Computed values

Formula & Space group & Case & Functional & Result \\
\hline
F6GeTe2Zn3 & C2 & Bi_{Te}, 25% Bi doping & HSE06 & calculated widest band gap in the vicinity of the Fermi level 1.589 eV; calculated HOMO-LUMO energy gap ΔE_HL 0.000 eV \\
Pt4SSe4Te3 & Pm & isolated sheet, 1 ML & HSE06+D3(BJ) & calculated E_g^dir 1.294 eV \\
BrF3PdRb2 & Amm2 & - & vdW-DF-C09 & calculated E_g^dir 1.188 eV \\
Ir6Mg5Ti & Immm & - & PET-OMAD-S (machine-learned potential) & volume per atom 15 Å^3/atom \\
H4KMgRb & I4mm & (100) surface, 10.1 Å slab & HSE06 & specific surface energy 0.3 J/m² \\
VOF2 (vanadium(IV) oxyfluoride) & Imm2 & isolated sheet, 2-layer-thick film & r2SCAN+D3(BJ) & conduction band minimum below the vacuum level 6.1 eV \\
In2ScZn & Cmcm & (001) surface, 12.4 Å slab & r2SCAN & specific surface energy 0.9 J/m² \\
La5SiTe4 & I4/m & (001) surface, 12.7 Å slab & r2SCAN & average distance from each atom to its closest neighbor 3.083 Å; distance between the top and bottom atomic planes of the slab 10.03 Å; minimum interatomic distance 2.917 Å \\